First-principles data

ZnHgSSe [R3m] by HSE06@PBE → calculated minimum direct energy gap 1.220 eV
CaCl2-type calcium bromide [Pnnm], -2.4% biaxial strain in the (100) plane by GGA-PBEsol → direction-averaged hole mass mh (harmonic mean) 0.895 mₑ, total energy per atom referenced to zero strain 4.077 meV/atom, average in-plane stress (σxx + σyy)/2 (tensile > 0) -0.817 GPa